MgSn(BO3)2 (R-3); r2SCAN; net magnetization: 0.00 μ_B/atom
trigonal HgO6Ta2(0001) slab (P-31m, No. 162), alternative slab cut; r2SCAN+rVV10 (remark: may be polar); surface formation energy: 1.40 J/m^2
rhombohedral Cu4LaSr2 (R-3m, No. 166); r2SCAN; net magnetization: 0.00 μ_B/atom
tetragonal As3CsRu4 (P4/mmm, No. 123); r2SCAN+rVV10; calculated density: 7.63 g/cm^3; energy relative to the most stable decomposition products: 162 meV atom⁻¹; cohesion energy: 4.82 eV atom⁻¹; electronic DOS g(E_F): 0.98 per eV per atom
hexagonal yttrium monoaluminate; HSE06; calculated bandgap energy: 5.35 eV
AcPaO4 (I41/a); r2SCAN; net magnetization: 0.00 μ_B/atom
monoclinic Cs2O2Sn(110) slab (P2_1/c, No. 14); r2SCAN+rVV10; surface formation energy: 0.39 J/m^2
Cu2ScS2 (P-3m1), (0001) surface; r2SCAN+rVV10; surface formation energy: 0.53 J/m^2
Heusler Pd2SbY; r2SCAN; volume: 19.4 Å^3/atom
orthorhombic Pd4Te(010) slab (Cmcm, No. 63); RPBE; adsorption energy of atomic oxygen at the GGA-RPBE level: 2.21 eV; E_ads of OOH (RPBE): 4.39 eV; RPBE-calculated ΔE_ads(O) − ΔE_ads(OOH): -2.17 eV
TiC/(AlN)_14/GaN stack (ε = −2.4%, In in channel plane 2); LDA (remark: planes in order from the GaN); sheet carrier density: 20.1 10¹²/cm²; averaged barrier height φ_avg: 2.48 eV; smallest buckling amplitude among the nitride planes: 0.58 angstrom; depth of the confined electron gas: 3.48 angstrom; subband splitting energy: 1.10 eV
tetragonal CoLu2 (I4/mcm, No. 140); r2SCAN; calculated density: 10.51 g/cm^3; energy relative to the most stable decomposition products: 63 meV atom⁻¹; cohesion energy: 4.54 eV atom⁻¹; electronic DOS g(E_F): 0.78 per eV per atom
trigonal Hf2In2N(0001) slab (P-3m1, No. 164); r2SCAN (remark: on (0001), nearest to In); E_a(H2(g) dissociative adsorption, r2SCAN): 0.75 eV; r2SCAN saddle-point energy for H2 dissociation: 0.75 eV; r2SCAN dissociative adsorption energy of H2 (adjacent fragments): 0.04 eV
rhombohedral Cd7CuO32Rh15Ti (R3m, No. 160); r2SCAN; calculated density: 7.30 g/cm^3; energy relative to the most stable decomposition products: 17 meV atom⁻¹; cohesion energy: 4.49 eV atom⁻¹
cubic LiPbPd2 (Fm-3m, No. 225); r2SCAN; calculated density: 10.66 g/cm^3; cohesion energy: 3.58 eV atom⁻¹; electronic DOS g(E_F): 0.40 per eV per atom
Na2WO4 (Fd-3m), element: Na, temperature: 600, vacancies: 2; PET-MAD corrected by r2SCAN, by classical dynamics; Na diffusion activation energy E_a (2% of Na sites vacant, MD with a DFT-corrected MLIP): 0.44 eV